LaInSe2 (Pmn21) / PBEsol (remark: without LO-TO splitting) / ω_max(Γ) 197 cm^-1
Cs2K2Mg4Bi3Sb (I4mm) / HSE06 (remark: without LO-TO splitting) / ω_max(Γ) 258 cm^-1
BaAuSn3 (I4mm) / r2SCAN / 300 K lattice-scattering resistivity in the basal plane 14.64 μΩ-cm / phonon-induced electrical resistivity in the c direction at 300 K 79.45 μΩ-cm / electron-phonon coupling constant λ 0.312 / electron mean free path λ (300 K) 12.80 nm
CrPt2Ni2 (C2/m) / r2SCAN (remark: not the ground state) / total magnetic moment per atom 0.93 μB per atom
Al2ZrO5 (Cmcm) / HLE16 / mean high-frequency relative permittivity 3.334 / static refractive index n(0) averaged over directions 1.826
Y2PtCu (Amm2) / PBEsol / density 8.553 g/cm³ / average nearest-neighbor distance 2.806 Å / unit-cell edge length a 4.372 Å / b-axis lattice constant 3.762 Å / lattice parameter c 10.30 Å / mean distance between the yttrium site and the 7 closest atoms 2.939 Å
TlInZnSiTe4 (I222), +1% uniaxial strain along [100] / HISS / computed smallest direct gap 0.707 eV / E_strained − E_unstrained 0.567 meV per atom / σ (uniaxial, tension positive) 0.587 GPa
SnHgSeTe (P-6m2) / optB88-vdW / computed band gap 0.00 eV